First-principles data

formula  space group  theory  remark  ΔE_f [eV atom⁻¹]
CdSiSbAs  I212121  PBEsol  -  0.02
Ge2 Nb1 Ru4 Si2 Zr2  #71  BLYP  doubtful: it includes the strain energy of another functional's geometry  -0.45
B2 N3 Sb1  #176  HSE06  doubtful: it includes the strain energy of another functional's geometry  -0.05
Ag1 Na1 Se1  #67  r2SCAN  doubtful: it relaxed to a cell whose proportions differ from the given one's by over 8%  -0.68